Q: What does MS1 give for a (110) slab of intermetallic AuIn6Bi2 [P2/m] (7.6 Å film)?
A: The vacuum work function is 3.92 eV.

Task: estimate the BEEF-vdW result for the (010) surface of Hf3TaNb2C6 [C2/m] (9.6 Å film).
Answer: vacuum work function 3.87 eV

Task: estimate the DFT-HSE06 result for a (101)-oriented slab of intermetallic MoCr8 (about 8 Å thick ({310} on the underlying cubic axes), with W for the outermost Cr).
Answer: vacuum work function 4.19 eV

Q: What does DFT-r2SCAN give for a (0001) slab of intermetallic Fe4Co3 [R-3m] (11.3 Å film)?
A: The vacuum work function is 3.98 eV.

Task: estimate the HSE12s+SOC result for a (010) slab of hafnium titanium nitride (HfTi2N2) [Immm] (8.2 Å film).
Answer: vacuum work function 3.04 eV

Q: What does rVV10 give for a sheet of Lu2PbCl2 [R-3m] (1 layer)?
A: The vacuum work function is 3.49 eV.

Task: estimate the DFT-PBEsol result for a (100) slab of intermetallic Ti4MoIr3 [I4/mmm] (10.9 Å film).
Answer: vacuum work function 4.62 eV

Q: What does DFT-PBEsol give for a (100) slab of intermetallic Ti3Au4Al [I4/mmm] (8.8 Å film)?
A: The vacuum work function is 4.25 eV.